Calculated properties

compound	case	method	remark	result
disordered RuO2 layer on Ru(0001), with 3.8 OH per nm² (a model of ruthenium's native oxide)	H2 adsorbed on a full inhibitor layer of acetic acid (bound by AcOH + OH* → C2H3O2* + H2O; 3.8 per nm²), 1.57 nm² cell	r2SCAN+rVV10	one patch of a glass that a learned potential made	closest H···Ru contact, H of the molecule to Ru of the surface 1.95 Å; largest relative increase in intramolecular H–H bond length on adsorption 7 %; q_Bader of the adsorbed molecule 0.09 e
Ru(0001), with a quarter layer of O in hcp hollows (2×2)	tetrakis(dimethylamido)hafnium adsorbed on a full inhibitor layer of aniline (bound by aniline → C6H6N* + ½ H2; 4.0 per nm²), less one molecule per cell,, 1.76 nm² cell	r2SCAN+rVV10	-	closest H···Ru contact, H of the molecule to Ru of the surface 2.96 Å; vertical distance of the precursor's Hf above the undisturbed layer's highest heavy atom 0.7 Å; q_Bader of the adsorbed molecule 0.00 e
a-Ta2O5:OH (4.7 per nm²) with O-Ru(dmpd)* from the O-H* + Ru(dmpd)2 → O-Ru(dmpd)* + Hdmpd step	H2 adsorbed, A = 1.27 nm² per cell	r2SCAN+rVV10	one patch of a glass that a learned potential made; the precursor's own reaction is doubtful; the reference surface relaxed to a lower form; the slab has a lower form	closest H···Ru contact, H of the molecule to Ru of the surface 1.70 Å; largest relative increase in intramolecular H–H bond length on adsorption 18 %; q_Bader of the adsorbed molecule -0.02 e